Simulation summary

| Formula | Space group | Functional | Result |
|---|---|---|---|
| B2CaO6Pb | R-3, No. 148 | r2SCAN | boron electric field gradient (Vzz) 2.70 ×10²¹ V/m²; B-site field-gradient asymmetry parameter 0.00; size of the B NMR quadrupolar coupling CQ 2.65 MHz; maximum boron nuclear quadrupole resonance (NQR) frequency 1.33 MHz; oxygen electric field gradient (Vzz) 7.74 ×10²¹ V/m²; O-site field-gradient asymmetry parameter 0.99 |
| Ge4Sc3Y2 | Pnma, No. 62 | r2SCAN | orbital-resolved DOS at EF for Y 4d (eV⁻¹ per Y atom) 0.44; orbital-resolved DOS at EF for Sc 3d (eV⁻¹ per Sc atom) 0.65; orbital-resolved DOS at EF for Ge 4s (eV⁻¹ per Ge atom) 0.017; orbital-resolved DOS at EF for Ge 4p (eV⁻¹ per Ge atom) 0.28 |
| C2H6Br2SSe | P21/c | r²SCAN+rVV10 | elastic constant C46 -0.4 GPa |
| Sr2Au4Zn3Bi | P-4m2 | r2SCAN | Im ε_inter at ħω = 0.5 eV 101; Im ε_inter at ħω = 0.75 eV 57; Im ε_inter at ħω = 1 eV 50; Im ε_inter at ħω = 1.25 eV 33; Im ε_inter at ħω = 1.5 eV 27; Im ε_inter at ħω = 2 eV 17 |
| WHCl6 | P-1 | r²SCAN+U+rVV10 | W spin moment magnitude (with SOC) 0.59 μB |
| CeGd2O7Ta | Cmcm, No. 63 | r²SCAN+U | conduction-band effective mass 1.90 mₑ |
| Mo2TiV | P4/mmm, No. 123 | r2SCAN | D(EF) 1.30 per eV per atom |
| KAu(SeO4)2 | C2/m | r²SCAN shifted to the HSE06 gap | n∞ 1.87; electronic part of the relative permittivity (εel) 3.51; 589 nm refractive index 1.93; Δn (long-wavelength limit) 0.244; birefringence value (Δn) at λ = 589 nm 0.289; Abbe number (νd) 20 |
| Be2CsF8Tl | C2/m, No. 12 | r2SCAN | convex hull distance ΔE_hull 29 meV atom⁻¹; cohesive energy (E_coh) 4.39 eV per atom; mass density 4.29 g/cm^3; ΔEf with SOC -2.926 eV per atom |
| La6SiZn5 | Cmmm, No. 65 | r2SCAN | 5d-projected electron count per La site in the occupied bands 2.6; barycentre of the filled part of the La 5d band referenced to the Fermi energy -1.66 eV; 4f-projected electron count per La site in the occupied bands 0.2; barycentre of the filled part of the La 4f band referenced to the Fermi energy -0.98 eV; 3d-projected electron count per Zn site in the occupied bands 9.9; barycentre of the filled part of the Zn 3d band referenced to the Fermi energy -7.19 eV |
| Sr2BiRuO6 | C2/m | r2SCAN | convex hull distance ΔE_hull 35 meV atom⁻¹; cohesive energy (E_coh) 4.95 eV per atom; mass density 6.75 g/cm^3; ΔEf with SOC -1.978 eV per atom |
| Ca3O12Si3W2 | Ia-3d, No. 230 | r²SCAN+U | net magnetic moment μ 0.0 μ_B/atom |